Simulation summary

[Co(C2O4)(OH)(H2O)3] (solvent: water), octahedral, singlet, ligand bound by 2 carboxyl O; ligand, in any protonation state: oxalate by ωB97M-V/SMD//B3LYP-D4 with no outer waters → HOMO energy -10.141 eV, LUMO energy (may be a diffuse state) 0.011 eV, continuum solvation energy -219.8 kJ/mol, dipole moment 18.19 D
dication [Zn(C3H4N2)3(H2O)3]²⁺ in water, octahedral, singlet, ligand bound by 3 ring N, protonated at ring N ×3; ligand, in any protonation state: imidazole by ωB97M-V/SMD//B3LYP-D4 with no outer waters → HOMO energy -9.238 eV, LUMO energy (may be a diffuse state) 0.420 eV, continuum solvation energy -682.7 kJ/mol, dipole moment (about the center of mass) 7.76 D
aqueous [Ce(C5H7O2)(H2O)6]³⁺, square antiprismatic, singlet, ligand bound by 2 carbonyl O; ligand, in any protonation state: acetylacetonate by ωB97M-V/SMD//B3LYP-D4 with no outer waters → HOMO energy -9.630 eV, LUMO energy (may be a diffuse state) -2.781 eV, continuum solvation energy -1726.1 kJ/mol, dipole moment (about the center of mass) 8.91 D
[NbO(C10H13N2O8)(H2O)] (solvent: water), distorted pentagonal bipyramidal, singlet, ligand bound by 2 amine N and 3 carboxyl O, protonated at carboxyl O; ligand, in any protonation state: ethylenediaminetetraacetate by ωB97M-V/SMD//B3LYP-D4 with no outer waters → HOMO energy -10.489 eV, LUMO energy (may be a diffuse state) 0.230 eV, continuum solvation energy -219.5 kJ/mol, dipole moment 12.72 D
monocation [Ba(C4H5O6)(H2O)8]⁺ in water solution, tricapped trigonal prismatic, singlet, ligand bound by 1 carboxyl O, protonated at alcohol O ×2 and carboxyl O; ligand, in any protonation state: L-tartrate by ωB97M-V/SMD//B3LYP-D4 with no outer waters → HOMO energy -9.969 eV, LUMO energy (may be a diffuse state) 0.267 eV, continuum solvation energy -423.3 kJ/mol, dipole moment (about the center of mass) 25.01 D
dication [Mn(C2H8N2)2(H2O)2]²⁺ in water, octahedral, sextet, ligand bound by 4 amine N; ligand, in any protonation state: ethylenediamine by ωB97M-V/SMD//B3LYP-D4 with no outer waters → HOMO energy -8.394 eV, LUMO energy (may be a diffuse state) 0.610 eV, continuum solvation energy -768.3 kJ/mol, dipole moment (about the center of mass) 2.06 D
aqueous [Zr(C6H6NO6)(OH)(H2O)3], dodecahedral, singlet, ligand bound by 1 amine N and 3 carboxyl O; ligand, in any protonation state: nitrilotriacetate by ωB97M-V/SMD//B3LYP-D4 with no outer waters → HOMO energy -10.171 eV, LUMO energy (may be a diffuse state) 0.610 eV, continuum solvation energy -260.2 kJ/mol, dipole moment 13.49 D
monocation [Au(NH2OH)2]⁺ in water solution, linear, singlet, ligand bound by 2 amine N, protonated at O on N ×2; ligand, in any protonation state: hydroxylamine by ωB97M-V/SMD//B3LYP-D4 with no outer waters → HOMO energy -9.983 eV, LUMO energy (may be a diffuse state) 0.899 eV, continuum solvation energy -285.3 kJ/mol, dipole moment (about the center of mass) 3.65 D
dication [TiO(C2H4O2)2(H2O)3]²⁺ in water, distorted octahedral, singlet, ligand bound by 2 carboxyl O, protonated at carboxyl O ×2; ligand, in any protonation state: acetate by ωB97M-V/SMD//B3LYP-D4 with no outer waters → HOMO energy -11.769 eV, LUMO energy (may be a diffuse state) -0.449 eV, continuum solvation energy -883.6 kJ/mol, dipole moment (about the center of mass) 14.87 D
[Sn(CH2N5)(CH3N5)(OH)] (solvent: water), distorted trigonal pyramidal, singlet, ligand bound by 2 ring N, protonated at ring N; ligand, in any protonation state: 5-aminotetrazolate by ωB97M-V/SMD//B3LYP-D4 with no outer waters → HOMO energy -8.755 eV, LUMO energy (may be a diffuse state) 0.660 eV, continuum solvation energy -152.5 kJ/mol, dipole moment 18.86 D